Calculated properties

## Li3O4U (I4/mmm), +2% [100] uniaxial strain
PBEsol results
cell length c: 8.334 Å
volumetric mass density: 6.420 g/cm^3
mean nearest-neighbour distance: 2.056 Å
min. O–1NN distance: 1.995 Å
d_max from O to its first coordination shell: 2.267 Å
mean lateral strain ε_lat: -0.478 %

## Ir2Ru (P-3m1)
PBEsol results
cell volume per atom: 13.8 Å³/atom